Relaxed structures from a DFT study of P on N's site at the threading edge (a-type) dislocation in AlN (P63mc)

They can include metastable forms and reference structures, such as a clean host or a free molecule. Learned potentials proposed many of the starting structures, and made any amorphous part.

The defect in the dipole's cell (Al340N339P), relaxed in r2SCAN:
680
Lattice="26.4386 0 -0.0002 1.6211 26.9622 -0.0001 0 0 9.9566" pbc="T T T"
Al 23.519 18.902 0.015
Al 20.941 18.978 0.086
Al 24.2 21.93 0.076
Al 20.066 22.006 0.086
N 8.991 9.065 1.82
N 22.22 16.176 1.832
N 18.898 0.203 1.901
N 22.171 0.155 1.9
N 25.476 0.256 1.898
N 2.362 0.423 1.896
N 15.569 0.391 1.899
N 5.681 0.596 1.897
N 12.256 0.578 1.899
N 8.97 0.67 1.899
N 20.557 2.825 1.895
N 23.793 2.829 1.895
N 0.629 2.932 1.895
N 17.307 2.912 1.897
N 3.944 3.101 1.897
N 14.002 3.093 1.898
N 7.303 3.308 1.9
N 10.651 3.307 1.901
N 18.999 5.522 1.892
N 22.18 5.478 1.89
N 25.369 5.516 1.892
N 2.156 5.641 1.896
N 15.792 5.648 1.898
N 5.45 5.859 1.904
N 12.507 5.872 1.906
N 8.983 6.253 1.932
N 20.659 8.186 1.882
N 23.724 8.175 1.882
N 17.617 8.292 1.883
N 26.78 8.265 1.882
N 3.342 8.456 1.879
N 14.633 8.482 1.88
N 6.219 8.745 1.855
N 11.764 8.764 1.855
N 22.199 10.871 1.873
N 25.188 10.921 1.873
N 19.218 10.958 1.875
N 1.695 11.111 1.876
N 16.284 11.16 1.878
N 4.598 11.366 1.871
N 13.382 11.393 1.871
N 7.492 11.62 1.857
N 10.486 11.629 1.857
N 20.729 13.601 1.866
N 23.687 13.565 1.863
N 17.826 13.841 1.877
N 26.603 13.763 1.871
N 3.069 14.017 1.875
N 14.913 14.059 1.876
N 5.995 14.234 1.87
N 8.989 14.313 1.868
N 11.984 14.251 1.87
N 25.094 16.388 1.858
N 19.362 16.509 1.871
N 1.54 16.675 1.876
N 16.445 16.734 1.878
N 4.481 16.876 1.876
N 13.496 16.905 1.876
N 7.477 16.983 1.875
N 10.497 16.992 1.875
N 23.575 18.981 1.857
N 20.993 19.138 1.934
N 26.364 19.318 1.868
N 18.07 19.39 1.872
N 2.879 19.51 1.878
N 5.911 19.63 1.88
N 15.085 19.553 1.881
N 8.979 19.68 1.881
N 12.047 19.653 1.881
N 20.056 21.97 1.918
N 27.393 22.047 1.89
N 16.89 22.135 1.891
N 4.182 22.212 1.889
N 7.375 22.312 1.888
N 10.548 22.333 1.889
N 13.715 22.273 1.889
N 22.14 24.423 1.906
N 25.512 24.532 1.902
N 2.412 24.72 1.896
N 18.743 24.668 1.901
N 15.447 24.838 1.897
N 5.704 24.881 1.894
N 8.958 24.971 1.894
N 12.193 24.957 1.895
N 24.09 21.8 1.966
Al 22.603 20.508 2.448
Al 18.455 21.168 2.445
Al 18.919 2.013 2.474
Al 22.172 1.966 2.474
Al 25.448 2.055 2.475
Al 2.318 2.215 2.476
Al 15.619 2.186 2.475
Al 5.653 2.397 2.476
Al 12.295 2.383 2.476
Al 8.976 2.484 2.475
Al 20.579 4.623 2.476
Al 23.78 4.627 2.476
Al 0.568 4.724 2.478
Al 17.37 4.71 2.477
Al 3.842 4.887 2.48
Al 14.109 4.883 2.48
Al 7.2 5.098 2.5
Al 10.756 5.1 2.499
Al 19.103 7.318 2.48
Al 22.188 7.272 2.479
Al 25.28 7.31 2.479
Al 1.913 7.43 2.482
Al 16.051 7.442 2.482
Al 4.912 7.623 2.484
Al 13.067 7.637 2.484
Al 7.74 7.93 2.489
Al 10.25 7.941 2.491
Al 20.685 9.974 2.478
Al 23.707 9.963 2.478
Al 17.691 10.087 2.479
Al 26.715 10.056 2.479
Al 3.231 10.252 2.477
Al 14.752 10.283 2.477
Al 6.131 10.52 2.473
Al 11.855 10.539 2.473
Al 8.992 10.763 2.471
Al 22.199 12.646 2.475
Al 19.217 12.74 2.477
Al 25.194 12.698 2.476
Al 1.69 12.903 2.475
Al 16.302 12.96 2.476
Al 4.597 13.153 2.475
Al 13.391 13.182 2.475
Al 7.511 13.37 2.477
Al 10.473 13.379 2.477
Al 23.705 15.319 2.473
Al 20.711 15.363 2.473
Al 26.615 15.545 2.473
Al 17.833 15.64 2.474
Al 3.071 15.81 2.476
Al 14.92 15.854 2.475
Al 6.007 16.008 2.477
Al 11.975 16.026 2.477
Al 8.99 16.083 2.477
Al 22.226 17.884 2.463
Al 25.066 18.154 2.468
Al 19.443 18.315 2.482
Al 1.466 18.469 2.476
Al 16.529 18.532 2.474
Al 4.429 18.661 2.476
Al 13.54 18.69 2.476
Al 7.458 18.764 2.476
Al 10.507 18.773 2.476
Al 25.867 21.052 2.478
Al 2.627 21.283 2.469
Al 15.264 21.338 2.467
Al 5.808 21.412 2.472
Al 12.115 21.439 2.472
Al 8.967 21.464 2.473
Al 23.857 23.628 2.482
Al 20.368 23.693 2.459
Al 27.235 23.829 2.471
Al 17.053 23.922 2.464
Al 4.097 23.997 2.472
Al 7.35 24.101 2.472
Al 10.571 24.124 2.473
Al 13.792 24.064 2.472
Al 22.145 26.262 2.469
Al 25.465 26.34 2.474
Al 2.357 26.51 2.474
Al 18.812 26.452 2.47
Al 15.498 26.634 2.472
Al 5.675 26.674 2.473
Al 8.959 26.771 2.473
Al 12.216 26.757 2.473
N 7.708 7.842 4.342
N 10.28 7.848 4.343
N 8.993 10.733 4.329
N 23.715 15.296 4.348
N 22.231 17.833 4.303
N 25.069 18.126 4.334
N 18.917 2.036 4.387
N 22.173 1.987 4.386
N 25.45 2.079 4.384
N 2.32 2.244 4.385
N 15.617 2.213 4.387
N 5.657 2.425 4.39
N 12.29 2.409 4.391
N 8.976 2.507 4.391
N 20.581 4.636 4.38
N 23.78 4.642 4.38
N 0.565 4.742 4.381
N 17.373 4.725 4.383
N 3.838 4.909 4.385
N 14.113 4.903 4.387
N 7.217 5.131 4.393
N 10.741 5.131 4.394
N 19.108 7.316 4.372
N 22.189 7.274 4.372
N 25.277 7.311 4.371
N 1.899 7.424 4.369
N 16.066 7.431 4.37
N 4.881 7.599 4.362
N 13.099 7.61 4.364
N 20.682 9.965 4.366
N 23.709 9.956 4.366
N 26.722 10.043 4.365
N 17.685 10.07 4.367
N 3.238 10.232 4.365
N 14.747 10.262 4.366
N 6.136 10.492 4.354
N 11.852 10.509 4.354
N 22.198 12.633 4.359
N 19.202 12.72 4.361
N 25.207 12.682 4.359
N 1.706 12.882 4.364
N 16.288 12.937 4.366
N 4.612 13.131 4.362
N 13.377 13.159 4.363
N 7.52 13.35 4.352
N 10.466 13.358 4.352
N 20.697 15.337 4.351
N 26.63 15.524 4.358
N 17.821 15.616 4.364
N 3.084 15.79 4.365
N 14.909 15.833 4.366
N 6.015 15.993 4.362
N 11.968 16.01 4.363
N 8.99 16.071 4.361
N 19.43 18.276 4.357
N 1.461 18.451 4.367
N 16.53 18.515 4.37
N 4.428 18.652 4.37
N 13.539 18.68 4.371
N 7.457 18.76 4.37
N 10.506 18.768 4.37
N 22.621 20.561 4.42
N 25.844 21.056 4.39
N 18.423 21.152 4.371
N 2.615 21.289 4.385
N 15.264 21.339 4.38
N 5.803 21.42 4.379
N 12.116 21.444 4.378
N 8.966 21.472 4.378
N 23.853 23.643 4.393
N 20.378 23.763 4.381
N 27.228 23.849 4.387
N 17.052 23.943 4.388
N 4.095 24.019 4.384
N 7.35 24.119 4.382
N 10.571 24.14 4.382
N 13.792 24.08 4.384
N 22.145 26.287 4.394
N 25.465 26.364 4.389
N 2.358 26.539 4.385
N 18.811 26.49 4.387
N 5.678 26.702 4.386
N 15.495 26.661 4.388
N 8.961 26.793 4.386
N 12.215 26.779 4.386
Al 5.438 5.867 4.94
Al 12.521 5.878 4.939
Al 8.986 6.308 4.86
Al 8.992 9.005 4.941
Al 23.546 18.923 4.93
Al 21.01 19.021 4.931
Al 24.08 21.814 4.913
Al 18.894 0.232 4.963
Al 22.17 0.181 4.962
Al 25.477 0.284 4.962
Al 15.566 0.419 4.965
Al 2.364 0.453 4.963
Al 5.684 0.62 4.961
Al 12.255 0.6 4.962
Al 8.971 0.69 4.96
Al 20.557 2.844 4.963
Al 17.306 2.934 4.962
Al 23.794 2.851 4.962
Al 0.629 2.957 4.961
Al 3.944 3.127 4.959
Al 14.002 3.117 4.96
Al 7.304 3.334 4.953
Al 10.651 3.332 4.954
Al 19.004 5.532 4.961
Al 22.18 5.488 4.962
Al 25.365 5.528 4.961
Al 2.147 5.653 4.957
Al 15.802 5.657 4.957
Al 20.659 8.183 4.965
Al 23.724 8.174 4.965
Al 17.619 8.283 4.965
Al 26.778 8.26 4.965
Al 3.337 8.441 4.965
Al 14.639 8.465 4.965
Al 6.223 8.71 4.955
Al 11.76 8.727 4.956
Al 19.21 10.943 4.967
Al 22.198 10.861 4.967
Al 25.195 10.909 4.967
Al 1.706 11.092 4.965
Al 16.274 11.139 4.965
Al 4.612 11.342 4.963
Al 13.37 11.369 4.963
Al 7.505 11.591 4.96
Al 10.476 11.599 4.961
Al 23.693 13.548 4.967
Al 20.718 13.582 4.967
Al 26.619 13.742 4.965
Al 17.811 13.817 4.964
Al 3.087 13.995 4.964
Al 14.897 14.037 4.965
Al 6.01 14.214 4.964
Al 11.971 14.231 4.965
Al 8.991 14.297 4.963
Al 22.217 16.153 4.972
Al 25.102 16.363 4.965
Al 19.352 16.475 4.967
Al 1.551 16.652 4.965
Al 16.436 16.714 4.966
Al 4.49 16.86 4.967
Al 13.488 16.888 4.967
Al 7.481 16.973 4.966
Al 10.495 16.981 4.966
Al 26.341 19.291 4.976
Al 18.082 19.371 4.982
Al 2.868 19.498 4.971
Al 15.091 19.542 4.97
Al 5.908 19.627 4.969
Al 12.049 19.649 4.968
Al 8.979 19.678 4.967
Al 16.88 22.148 4.974
Al 19.905 22.093 5.026
Al 27.384 22.06 4.971
Al 4.178 22.226 4.967
Al 7.374 22.323 4.966
Al 10.55 22.342 4.966
Al 13.717 22.281 4.967
Al 22.136 24.459 4.972
Al 25.507 24.558 4.966
Al 2.41 24.747 4.964
Al 18.734 24.709 4.973
Al 5.705 24.904 4.964
Al 15.446 24.859 4.965
Al 8.96 24.989 4.964
Al 12.194 24.973 4.964
N 6.219 8.745 6.834
N 11.764 8.764 6.834
N 8.991 9.065 6.798
N 4.598 11.366 6.849
N 13.382 11.393 6.849
N 7.492 11.62 6.835
N 10.487 11.629 6.835
N 20.73 13.607 6.844
N 23.684 13.572 6.842
N 5.995 14.234 6.848
N 8.989 14.313 6.846
N 11.984 14.252 6.849
N 22.217 16.203 6.828
N 25.093 16.396 6.842
N 23.569 18.99 6.786
N 20.988 19.154 6.763
N 24.062 21.801 6.809
N 20.069 21.966 6.808
N 18.898 0.201 6.88
N 22.17 0.154 6.878
N 25.475 0.255 6.875
N 2.361 0.423 6.874
N 15.571 0.388 6.877
N 5.681 0.595 6.875
N 12.257 0.577 6.877
N 8.97 0.67 6.877
N 20.556 2.825 6.873
N 23.792 2.829 6.873
N 0.628 2.932 6.873
N 17.308 2.911 6.876
N 3.944 3.1 6.875
N 14.002 3.092 6.877
N 7.303 3.308 6.878
N 10.651 3.307 6.879
N 18.999 5.522 6.871
N 22.18 5.478 6.869
N 25.368 5.516 6.87
N 2.156 5.641 6.874
N 15.792 5.648 6.876
N 5.45 5.859 6.882
N 12.507 5.871 6.884
N 8.983 6.253 6.91
N 20.659 8.187 6.861
N 23.724 8.176 6.86
N 17.617 8.292 6.862
N 26.78 8.266 6.86
N 3.341 8.456 6.857
N 14.633 8.482 6.858
N 22.199 10.874 6.852
N 25.187 10.924 6.852
N 19.219 10.96 6.854
N 1.694 11.111 6.854
N 16.285 11.161 6.856
N 17.828 13.844 6.854
N 26.602 13.766 6.85
N 3.068 14.018 6.853
N 14.913 14.06 6.854
N 19.364 16.518 6.853
N 1.539 16.676 6.854
N 16.445 16.736 6.855
N 4.48 16.876 6.854
N 13.496 16.905 6.855
N 7.477 16.983 6.853
N 10.497 16.992 6.854
N 26.356 19.321 6.857
N 18.071 19.397 6.86
N 2.875 19.509 6.857
N 5.91 19.63 6.859
N 15.088 19.553 6.859
N 8.979 19.68 6.859
N 12.048 19.653 6.86
N 27.38 22.044 6.875
N 16.898 22.133 6.873
N 4.178 22.211 6.869
N 7.374 22.311 6.867
N 10.549 22.333 6.867
N 13.718 22.272 6.869
N 22.14 24.419 6.894
N 25.508 24.527 6.879
N 2.41 24.719 6.873
N 18.748 24.659 6.879
N 15.448 24.837 6.874
N 5.703 24.881 6.872
N 8.958 24.971 6.872
N 12.193 24.956 6.873
Al 22.489 20.545 7.019
Al 8.992 10.763 7.45
Al 23.701 15.33 7.45
Al 22.215 17.937 7.431
Al 25.039 18.171 7.439
Al 19.468 18.335 7.431
Al 25.811 21.065 7.416
Al 18.471 21.167 7.439
Al 2.618 21.282 7.445
Al 5.806 21.412 7.45
Al 23.862 23.592 7.436
Al 27.231 23.828 7.446
Al 17.052 23.923 7.449
Al 4.096 23.996 7.449
Al 25.463 26.337 7.448
Al 18.919 2.012 7.453
Al 22.171 1.966 7.453
Al 25.448 2.054 7.452
Al 2.318 2.215 7.453
Al 15.62 2.184 7.455
Al 5.653 2.397 7.454
Al 12.295 2.382 7.454
Al 8.976 2.484 7.454
Al 20.579 4.623 7.455
Al 23.78 4.627 7.455
Al 0.568 4.724 7.456
Al 17.37 4.71 7.456
Al 3.842 4.887 7.458
Al 14.109 4.883 7.458
Al 7.2 5.098 7.478
Al 10.756 5.1 7.477
Al 19.103 7.318 7.458
Al 22.188 7.272 7.457
Al 25.28 7.31 7.458
Al 1.912 7.431 7.46
Al 16.052 7.442 7.46
Al 4.911 7.623 7.462
Al 13.067 7.637 7.462
Al 7.74 7.93 7.467
Al 10.25 7.941 7.47
Al 20.685 9.976 7.456
Al 23.707 9.964 7.456
Al 17.692 10.088 7.457
Al 26.715 10.058 7.457
Al 3.231 10.252 7.456
Al 14.752 10.284 7.455
Al 6.131 10.52 7.451
Al 11.855 10.539 7.452
Al 22.198 12.649 7.453
Al 19.218 12.744 7.454
Al 25.192 12.702 7.454
Al 1.689 12.904 7.454
Al 16.303 12.962 7.453
Al 4.597 13.153 7.453
Al 13.391 13.182 7.453
Al 7.511 13.37 7.455
Al 10.473 13.379 7.455
Al 20.712 15.372 7.451
Al 17.835 15.645 7.452
Al 26.613 15.55 7.451
Al 3.07 15.811 7.454
Al 14.92 15.854 7.454
Al 6.006 16.008 7.455
Al 11.976 16.026 7.455
Al 8.99 16.083 7.455
Al 1.458 18.47 7.455
Al 16.531 18.532 7.455
Al 4.426 18.661 7.454
Al 13.541 18.691 7.454
Al 7.457 18.764 7.454
Al 10.507 18.773 7.454
Al 15.268 21.336 7.451
Al 12.116 21.438 7.451
Al 8.967 21.464 7.451
Al 20.379 23.679 7.451
Al 7.35 24.1 7.451
Al 10.571 24.124 7.451
Al 13.792 24.063 7.451
Al 22.147 26.259 7.453
Al 18.815 26.447 7.455
Al 2.356 26.51 7.45
Al 15.498 26.633 7.452
Al 5.675 26.674 7.451
Al 8.959 26.77 7.451
Al 12.217 26.757 7.451
N 19.108 7.316 9.35
N 22.189 7.274 9.35
N 25.277 7.311 9.349
N 1.899 7.425 9.347
N 16.066 7.431 9.348
N 4.881 7.6 9.341
N 13.099 7.609 9.342
N 7.707 7.842 9.32
N 10.28 7.847 9.321
N 20.682 9.965 9.344
N 23.709 9.956 9.344
N 26.721 10.044 9.343
N 17.685 10.07 9.345
N 3.237 10.233 9.343
N 14.747 10.261 9.344
N 6.135 10.493 9.332
N 11.851 10.509 9.332
N 8.993 10.733 9.307
N 22.197 12.634 9.337
N 19.201 12.718 9.339
N 25.206 12.684 9.337
N 1.705 12.884 9.342
N 16.285 12.935 9.344
N 4.611 13.132 9.34
N 13.377 13.159 9.341
N 7.519 13.35 9.33
N 10.466 13.358 9.33
N 20.69 15.332 9.327
N 23.714 15.299 9.323
N 26.626 15.531 9.336
N 17.812 15.609 9.341
N 3.081 15.792 9.343
N 14.907 15.834 9.345
N 6.014 15.994 9.341
N 11.967 16.011 9.341
N 8.989 16.071 9.339
N 22.196 17.852 9.299
N 25.036 18.146 9.317
N 19.419 18.262 9.329
N 1.449 18.455 9.345
N 16.525 18.514 9.348
N 4.424 18.652 9.348
N 13.538 18.681 9.349
N 7.456 18.76 9.348
N 10.505 18.768 9.348
P 22.164 20.914 9.329
N 18.917 2.034 9.365
N 22.173 1.989 9.364
N 25.453 2.087 9.362
N 2.321 2.246 9.363
N 15.617 2.211 9.365
N 5.658 2.425 9.368
N 12.29 2.408 9.369
N 8.976 2.507 9.369
N 20.581 4.636 9.359
N 23.78 4.643 9.358
N 0.566 4.744 9.359
N 17.373 4.724 9.361
N 3.838 4.91 9.364
N 14.113 4.902 9.365
N 7.217 5.131 9.371
N 10.741 5.131 9.372
N 25.826 21.084 9.37
N 18.457 21.165 9.364
N 2.615 21.289 9.361
N 15.273 21.34 9.36
N 5.803 21.42 9.357
N 12.118 21.444 9.357
N 8.967 21.472 9.356
N 23.911 23.682 9.376
N 20.367 23.757 9.372
N 17.05 23.945 9.366
N 27.239 23.86 9.365
N 4.097 24.019 9.362
N 7.351 24.119 9.361
N 10.572 24.14 9.36
N 13.792 24.08 9.362
N 22.148 26.287 9.373
N 25.476 26.387 9.364
N 2.361 26.544 9.363
N 18.811 26.482 9.368
N 5.679 26.702 9.364
N 15.494 26.66 9.366
N 8.961 26.793 9.364
N 12.215 26.779 9.365
Al 8.986 6.308 9.838
Al 18.893 0.227 9.94
Al 22.172 0.184 9.939
Al 25.484 0.296 9.94
Al 15.568 0.415 9.942
Al 2.366 0.456 9.941
Al 5.684 0.62 9.94
Al 12.255 0.599 9.94
Al 8.971 0.689 9.939
Al 20.556 2.844 9.941
Al 17.306 2.932 9.939
Al 23.794 2.852 9.939
Al 0.631 2.961 9.939
Al 3.945 3.128 9.938
Al 14.003 3.115 9.938
Al 7.304 3.335 9.932
Al 10.651 3.331 9.932
Al 19.003 5.531 9.939
Al 22.18 5.489 9.94
Al 25.366 5.529 9.939
Al 2.148 5.654 9.935
Al 15.802 5.656 9.935
Al 5.439 5.868 9.918
Al 12.521 5.877 9.918
Al 20.659 8.183 9.943
Al 23.724 8.174 9.943
Al 17.619 8.283 9.943
Al 26.778 8.261 9.943
Al 3.337 8.442 9.943
Al 14.639 8.465 9.943
Al 6.223 8.711 9.934
Al 11.76 8.726 9.934
Al 8.992 9.005 9.919
Al 19.209 10.942 9.945
Al 22.198 10.861 9.945
Al 25.195 10.911 9.945
Al 1.706 11.094 9.943
Al 16.273 11.138 9.943
Al 4.612 11.343 9.941
Al 13.37 11.369 9.941
Al 7.505 11.591 9.939
Al 10.476 11.599 9.939
Al 23.692 13.549 9.945
Al 20.716 13.579 9.946
Al 26.618 13.745 9.942
Al 17.808 13.813 9.942
Al 3.086 13.996 9.942
Al 14.897 14.037 9.942
Al 6.01 14.214 9.943
Al 11.971 14.231 9.943
Al 8.99 14.297 9.941
Al 22.211 16.149 9.935
Al 25.098 16.367 9.938
Al 19.34 16.464 9.938
Al 1.548 16.655 9.944
Al 16.434 16.714 9.945
Al 4.489 16.86 9.946
Al 13.487 16.889 9.946
Al 7.481 16.973 9.945
Al 10.494 16.981 9.945
Al 26.329 19.302 9.945
Al 18.079 19.378 9.945
Al 2.864 19.498 9.949
Al 15.091 19.544 9.949
Al 5.906 19.627 9.947
Al 12.049 19.649 9.946
Al 8.978 19.678 9.946
Al 16.909 22.147 9.947
Al 27.396 22.069 9.941
Al 4.179 22.226 9.944
Al 7.375 22.323 9.944
Al 10.551 22.342 9.944
Al 13.723 22.281 9.945
Al 22.137 24.452 9.94
Al 25.533 24.596 9.94
Al 18.746 24.685 9.948
Al 2.416 24.753 9.943
Al 5.707 24.905 9.943
Al 15.449 24.857 9.944
Al 8.96 24.989 9.942
Al 12.194 24.973 9.942
